DFT results

A surface Al atom (bonded to 3 N, and to Cl of the adsorbate; 0.1 Å above the adsorbate-free surface's top heavy atom) beside reacted SiCl4 (split into Cl3Si (on Al and N) and Cl (on Al)) on bare AlN(10-10) (coverage 1.08 per nm²) was studied in HSE06 ΔSCF on r2SCAN+rVV10 geometries (remark: its lab check passed, but had no case like this; other products may be lower), where its core-level Al 2p3/2 binding-energy shift (relative to the substrate's own line) equals 1.21 eV. Within PBEsol ΔSCF on r2SCAN+rVV10 geometries, a surface Al atom (bonded to 6 Ru and 4 Al, and to Ru of the adsorbate; level with the adsorbate-free surface's top heavy atom; one of 2 alike) beside reacted RuCp2 (split into C10H9Ru (on Al and Ru) and H (on Ru)) on pristine RuAl(110) (coverage 1.00 per nm²) (remark: its lab check passed, but had no case like this; other products may be lower) is found to have a core-level Al 2p3/2 binding-energy shift (relative to the substrate's own line) of 0.39 eV. An Al atom (bonded to 3 Cl, and to Si of the surface) of intact adsorbed AlCl3 on bare Si(100) in the p(2×2) buckled-dimer reconstruction (coverage 0.85 per nm²) was studied in HSE06 ΔSCF on r2SCAN+rVV10 geometries (remark: not checked against measurements), where its core-level Al 2p3/2 binding-energy shift (relative to Al bonded to 3 Cl in gaseous AlCl3) equals -2.68 eV. Within r2SCAN ΔSCF on r2SCAN+rVV10 geometries, an Al atom (bonded to H and 2 C, and to O of the surface) of intact adsorbed AlHMe2 on amorphous Al2O3 with 7.2 OH per nm² (coverage 0.90 per nm²) (remark: its lab check passed, but had no case like this; one small patch, and a learned potential made the glass; the surface is metastable, as it has a lower form; a bond of the surface opens) is found to have a core-level Al 2p3/2 binding-energy shift (relative to the substrate's own line) of -1.51 eV, an initial-state part of the Al 2p3/2 shift (relative to the substrate's own line) of -1.48 eV and a final-state (screening) part of the Al 2p3/2 shift (relative to the substrate's own line) of -0.03 eV. Within RPBE ΔSCF on r2SCAN+rVV10 geometries, a surface Al atom (bonded to 6 Ni and 3 Al, and to O of the adsorbate; 0.1 Å above the adsorbate-free surface's top heavy atom) beside intact adsorbed COS on pristine NiAl(110) (coverage 1.08 per nm²) (remark: its lab check passed, but had no case like this; at best metastable, as a reacted form is lower) is found to have a core-level Al 2p3/2 binding-energy shift (relative to the substrate's own line) of 0.53 eV. An Al atom (bonded to O and 2 C, and to O of the surface) of intact adsorbed AlMe2(OiPr) on dehydrated amorphous SiO2 with strained, exposed Si sites and 1.4 free OH/nm² (coverage 0.69 per nm²) was studied in r2SCAN ΔSCF on r2SCAN+rVV10 geometries (remark: not checked against measurements; one small patch, and a learned potential made the glass; the surface is metastable, as it has a lower form; at best metastable, as a reacted form is lower), where its core-level Al 2p3/2 binding-energy shift (relative to Al bonded to O and 2 C in gaseous AlMe2(OiPr)) equals 0.38 eV, its initial-state part of the Al 2p3/2 shift (relative to Al bonded to O and 2 C in gaseous AlMe2(OiPr)) equals 1.13 eV and its final-state (screening) part of the Al 2p3/2 shift (relative to Al bonded to O and 2 C in gaseous AlMe2(OiPr)) equals -0.75 eV.